DFT results

## ZnCu₅Mg₄(110) [P4/mmm], 8.7 Å thick layer
vdW-DF2 results
remark: doubtful: it includes the strain energy of another functional's geometry
surface energy γ: 0.88 J/m²

## IrAsSe [P2₁3]
HSE06 results
average volume per atom: 17.5 Å³ per atom

## IrMg₂Si₂(100) [P4/mbm], 9.3 Å thick layer
HSE06 results
calculated bandgap energy: 0.00 eV

## NiMg₅ [P6̄2m], neutral point defect Mg_{Ni}, 36-atom supercell, Ni-rich conditions
HSE06 results
remark: doubtful: it includes the strain energy of another functional's geometry
formation enthalpy: 0.19 eV

## Sr2Ca2SnPb3Te8 [C2/m]
PET-OMAD-S (machine-learned potential) results
bulk modulus: 39 GPa

## TaGaO₄ [I4₁md]
PBEsol results
c13: 159.9 GPa
c33: 412.4 GPa
c44: 99.16 GPa
Poisson's ratio (Voigt–Reuss–Hill average): 0.304
longitudinal wave speed cL in a polycrystal: 6.665 km s⁻¹
S-wave velocity of the polycrystalline material: 3.540 km s⁻¹

## MoYN₃(010) [P2₁/m], 5.4 Å thick layer
HSE06 results
mean nearest-neighbor separation: 1.897 Å
separation of the film's two opposite outermost atomic planes: 4.007 Å
minimum interatomic distance: 1.689 Å

## BiSnInMg(110) [P4mm], 12.2 Å thick layer
LDA results
remark: doubtful: the cells may differ in a second way, such as a distortion that only some of them made, so their differences needn't come from the stated change
vacuum work function: 4.27 eV

## Ge₂SiN₄ [R3m]
r2SCAN results
calculated widest gap in the density of states around EF: 2.479 eV
calculated energy separation between the highest filled and lowest empty states: 2.479 eV

## NiPdTi2 [Pm]
EAM (force field) results
remark: doubtful
average volume per atom: 15.6 Å³ per atom

## GaAl3AsSb3 [P3m1], (11-20) surface, 10.7 Å film
r2SCAN results
conduction band minimum below the vacuum level: 3.92 eV

## α-quartz GeO2 [P3121], V substituting for Ge, 1 in 9
HSE06 results
lattice parameter a: 5.108 Å
unit cell dimension c: 5.692 Å
average of the 4 shortest interatomic distances from the doping site: 1.772 Å
volumetric strain based on volume per atom: 2.065 %

## GaNiCr₄S₈ [I4̄m2], point defect Se_{S} (next to 3 Cr and 1 Ni), substitution level 1/16
r2SCAN results
remark: doubtful: it includes the strain energy of another functional's geometry
substitutional energy: 0.24 eV

## MoSSe [Pmma], two-dimensional crystal, 1L nanosheet
r2SCAN+D3(BJ) results
conduction band minimum below the vacuum level: 4.15 eV

## Ni₉La₂Si [Cmmm], point defect Gd_{La}, substitution level 1/6
r2SCAN results
density of states N(E) averaged over approximately EF ± 0.4 eV: 0.783 states/eV per atom
spin polarisation in the vicinity of the Fermi level: -24.66 %
total spin moment per cell: 11.19 μ_B
maximum spin magnetic moment on a single atom: 7.019 μ_B

## AlBiO₃(001) [Pcca], 4.9 Å thick layer
HSE06 results
surface energy γ: 1.02 J/m²

## AlGa₃Zn₄Ca₂ [C222], point defect Ge_{Ga} (5-fold site), substitution level 1/9
AM05 results
remark: doubtful: it includes the strain energy of another functional's geometry
substitutional energy: -0.21 eV

## CuZnBi [F-43m]
PET-OMat-S (machine-learned potential) results
average volume per atom: 20.9 Å³ per atom

## HfTi2Fe3Rh3Ga3 [Imm2]
LDA results
density of states N(E) averaged over approximately EF ± 0.4 eV: 0.325 states/eV per atom

## PtLa₂N₂ [I4/mmm], point defect C_{N}, substitution level 1/10
PET-OMat-S (machine-learned potential) results
substitutional energy: 2.77 eV

## Ta₆Hf₂SiGe₃ [C2]
SevenNet-0 (machine-learned potential) results
S-wave velocity of the polycrystalline material: 1.933 km s⁻¹
elastic-constant Debye temperature TD: 250.4 K

## CeMg₂Si₂ [P4/mmm], point defect Sr_{Ce}, Sr doping level: 16.7%
PBEsol results
remark: doubtful: the average over energy may be far from the value at the Fermi level itself, and can even change the other way
density of states N(E) averaged over approximately EF ± 0.4 eV: 1.488 states/eV per atom

## NbNiAs [Pnma], (100) surface, 9.4 Å film
PET-OMat-S (machine-learned potential) results
surface energy γ: 2.02 J/m²

## HgSe [P4₂/mnm], point defect Ag_{Hg}, substitution level 1/16
r2SCAN results
lattice parameter a: 7.513 Å
unit cell dimension c: 4.377 Å
average of the 4 shortest interatomic distances from the doping site: 2.622 Å
volumetric strain based on volume per atom: -0.888 %